Computed values

According to LAK ΔSCF on r2SCAN geometries, a Ga atom (neighbours O at 1.86, 1.95, 1.97 and 2.09 Å; H at 1.65 Å; nearest metal Ga at 2.95 Å; 1.65 Å from the defect) at an O vacancy holding one H (charge +1; as H on metal; the missing O was bonded to 3 Ga; nearest metals Ga at 1.9 Å, Ga at 2.1 Å, Ga at 2.1 Å, Ga at 3.0 Å and Ga at 3.2 Å) in amorphous Ga2O3 (remark: not checked against measurements; a learned potential made the glass; without the cell's charged background, about 0.2 eV higher per unit of positive charge) has a Ga 2p core-level shift (CLS) from the mean Ga binding energy in the pristine film of -0.08 eV.